- the reaction SiHF2* → SiF2* + H* on Ni/Si-terminated NiSi(111): RPBE//rev-vdW-DF2 (remark: not checked against measurements) reaction energy for separately adsorbed reactants and products -0.48 eV
- reaction Al(CH3CH(CH2)CH3)2* → Al(CH3CH(CH2)CH3)* + CH3CH(CH2)CH3* on Al-terminated γ-TiAl(110): RPBE//rev-vdW-DF2 (remark: this method puts whole depositions too far uphill) reaction energy for separately adsorbed reactants and products -0.38 eV
- elementary step TiI₂* + * → TiI* + I* on C54-TiSi₂(111) with Si termination: optB88-vdW//rev-vdW-DF2 (remark: this method puts whole depositions too far uphill) reaction energy for separately adsorbed reactants and products 0.14 eV
- bare Ru(0001) slab, reaction [C2H5O]* + Hf(MeCp)2Me(OMe) → Me* + [C2H5O]Hf(MeCp)2(OMe) (Hf(MeCp)2Me(OMe) = methoxo(methyl)bis(methylcyclopentadienyl)hafnium) at a full inhibitor layer of ethanol (bound by EtOH → C2H5O* + ½ H2; 5.7 per nm²), A = 1.57 nm² per cell: rev-vdW-DF2//r2SCAN+rVV10 (remark: not checked against measurements) final-state energy with products adsorbed, relative to reactants at infinite separation -0.17 eV
- C2* → 2 C* on the Al/Rh-terminated RhAl(110) surface: rev-vdW-DF2 (remark: not checked against measurements) reaction energy for separately adsorbed reactants and products 1.93 eV
- (CH₃)₃CNH₂* → (CH₃)₃CNH* + H* on Mo(110): optB88-vdW//rev-vdW-DF2 (remark: not checked against measurements) reaction energy for separately adsorbed reactants and products -0.83 eV
- BH₂* → BH* + H* on Cu(111): r2SCAN+rVV10//rev-vdW-DF2 (remark: not checked against measurements) reaction energy for separately adsorbed reactants and products 0.23 eV
- a-HfO₂ (6.7 OH/nm²), reaction O-H* + MoCl5 → O-MoCl4* + HCl at a full inhibitor layer of butylphosphonic acid (bound by BuPO3H2 + OH* → PC4H10O3* + H2O; 3.3 per nm²), less one molecule per cell,, A = 1.19 nm² per cell: r2SCAN+rVV10 (remark: not checked against measurements; a product has no bond to the surface, and might desorb; one patch of a glass that a learned potential made; the separated products may be too high) reaction energy to the fully separated products, referenced to the separated reactants -0.90 eV
- the reaction CH2C(C)OH* → CHC(C)OH* + H* on Rh(211): RPBE//rev-vdW-DF2 (remark: not checked against measurements) reaction energy for separately adsorbed reactants and products -0.40 eV
- hydrogenated amorphous silicon carbonitride (SiCN:H) with 21% H (modelled as Si46N32C26H28), reaction Si-N + NH3 → Si-NH2 + H-N of one molecule with one Si-N bond, at one 1.81 Å bond picked as typical, with the attacked Si bonded to 3 N and 1 C, and the leaving N to 3 Si at angles of 113° and 121° to the bond: r2SCAN+rVV10 (remark: this method missed its lab check on reaction energies; the glass is a bond-switching model; other bonds change too; this glass's gap and easiest reactions may be those of defects) reaction energy ΔE referenced to the isolated molecule and the bare glass, negative if favorable 1.72 eV
- H-covered Ge(001)-2×1, reaction Si (second layer) + Ge (top layer) → Si (top layer) + Ge (second layer) (direct exchange between the top two layers; the two bonded atoms swap places directly, with no adatom or vacancy to help), 2.56 nm² cell: HSE06-D3(BJ)//r2SCAN+rVV10 (remark: not checked against measurements) ΔE_rxn -0.12 eV
- W(110) with 5.3 Cl/nm² on the terrace, etch step *WOCl + *Cl → WOCl2(g) (the W is an adatom, and takes Cl from the terrace), surface area of 1.13 nm² per cell: r2SCAN+rVV10 (remark: not checked against measurements; the open-shell product is less sure) reaction energy including product desorption 5.55 eV, ΔE_des of the gaseous product 4.87 eV, energy cost of releasing the gaseous product from its lowest adsorbed form found 5.39 eV